Computed values

gaseous SnH3F, name: fluorotrihydridotin by G0W0@ωB97X-D3(BJ)//ωB97X-D3(BJ) -> negative of the energy of occupied level 1 relative to vacuum, counted from the highest, degenerate levels grouped 12.4 eV
gaseous ZrBr2, name: zirconium dibromide by G0W0@ωB97X-D3(BJ)//ωB97X-D3(BJ) (remark: not checked against measurements) -> negative of the energy of occupied level 1 relative to vacuum, counted from the highest, degenerate levels grouped 7.6 eV, negative of the energy of occupied level 2 relative to vacuum, counted from the highest, degenerate levels grouped 8.0 eV, negative of the energy of occupied level 3 relative to vacuum, counted from the highest, degenerate levels grouped 11.0 eV, negative of the energy of occupied level 4 relative to vacuum, counted from the highest, degenerate levels grouped 11.2 eV, negative of the energy of occupied level 5 relative to vacuum, counted from the highest, degenerate levels grouped 11.4 eV, negative of the energy of occupied level 6 relative to vacuum, counted from the highest, degenerate levels grouped 12.5 eV
gaseous CH3CF2CH3, name: 2,2-difluoropropane by G0W0@ωB97X-D3(BJ)//ωB97X-D3(BJ) -> negative of the energy of occupied level 1 relative to vacuum, counted from the highest, degenerate levels grouped 12.5 eV, negative of the energy of occupied level 2 relative to vacuum, counted from the highest, degenerate levels grouped 14.2 eV, negative of the energy of occupied level 3 relative to vacuum, counted from the highest, degenerate levels grouped 14.2 eV, negative of the energy of occupied level 4 relative to vacuum, counted from the highest, degenerate levels grouped 14.2 eV, negative of the energy of occupied level 5 relative to vacuum, counted from the highest, degenerate levels grouped 15.4 eV, negative of the energy of occupied level 6 relative to vacuum, counted from the highest, degenerate levels grouped 15.7 eV
gaseous GaMe2(NHMe), name: dimethyl(methylamido)gallium by G0W0@ωB97X-D3(BJ)//ωB97X-D3(BJ) -> negative of the energy of occupied level 1 relative to vacuum, counted from the highest, degenerate levels grouped 8.7 eV
gaseous GeCl2(OH), name: dichloro(hydroxo)germanium by G0W0@ωB97X-D3(BJ)//ωB97X-D3(BJ) (remark: not checked against measurements) -> negative of the energy of occupied level 1 relative to vacuum, counted from the highest, degenerate levels grouped 9.7 eV, negative of the energy of occupied level 2 relative to vacuum, counted from the highest, degenerate levels grouped 12.1 eV, negative of the energy of occupied level 3 relative to vacuum, counted from the highest, degenerate levels grouped 12.2 eV, negative of the energy of occupied level 4 relative to vacuum, counted from the highest, degenerate levels grouped 12.3 eV, negative of the energy of occupied level 5 relative to vacuum, counted from the highest, degenerate levels grouped 12.4 eV, negative of the energy of occupied level 6 relative to vacuum, counted from the highest, degenerate levels grouped 12.7 eV
gaseous LaBr2(NH2), name: amidodibromolanthanum by G0W0@ωB97X-D3(BJ)//ωB97X-D3(BJ) (remark: not checked against measurements) -> negative of the energy of occupied level 1 relative to vacuum, counted from the highest, degenerate levels grouped 9.8 eV, negative of the energy of occupied level 2 relative to vacuum, counted from the highest, degenerate levels grouped 10.3 eV, negative of the energy of occupied level 3 relative to vacuum, counted from the highest, degenerate levels grouped 10.5 eV, negative of the energy of occupied level 4 relative to vacuum, counted from the highest, degenerate levels grouped 10.7 eV, negative of the energy of occupied level 5 relative to vacuum, counted from the highest, degenerate levels grouped 11.2 eV, negative of the energy of occupied level 6 relative to vacuum, counted from the highest, degenerate levels grouped 12.4 eV
gaseous Hf(OMe), name: methoxohafnium by G0W0@ωB97X-D3(BJ)//ωB97X-D3(BJ) (remark: not checked against measurements) -> negative of the energy of occupied level 1 relative to vacuum, counted from the highest, degenerate levels grouped 5.9 eV, negative of the energy of occupied level 2 relative to vacuum, counted from the highest, degenerate levels grouped 6.5 eV, negative of the energy of occupied level 3 relative to vacuum, counted from the highest, degenerate levels grouped 7.1 eV, negative of the energy of occupied level 4 relative to vacuum, counted from the highest, degenerate levels grouped 11.3 eV, negative of the energy of occupied level 5 relative to vacuum, counted from the highest, degenerate levels grouped 15.8 eV, negative of the energy of occupied level 6 relative to vacuum, counted from the highest, degenerate levels grouped 15.9 eV
gaseous MoH(CO)3, name: tricarbonylhydridomolybdenum by G0W0@ωB97X-D3(BJ)//ωB97X-D3(BJ) (remark: not checked against measurements) -> negative of the energy of occupied level 1 relative to vacuum, counted from the highest, degenerate levels grouped 8.1 eV, negative of the energy of occupied level 2 relative to vacuum, counted from the highest, degenerate levels grouped 8.5 eV, negative of the energy of occupied level 3 relative to vacuum, counted from the highest, degenerate levels grouped 8.8 eV, negative of the energy of occupied level 4 relative to vacuum, counted from the highest, degenerate levels grouped 10.5 eV, negative of the energy of occupied level 5 relative to vacuum, counted from the highest, degenerate levels grouped 11.1 eV, negative of the energy of occupied level 6 relative to vacuum, counted from the highest, degenerate levels grouped 14.8 eV